Calculated properties

Calculations on SnNb₃C (No. 63) (+1% biaxial strain in the (100) plane) with PET-OMat-S (machine-learned potential) yield a mean atomic volume of 16.7 Å³/atom.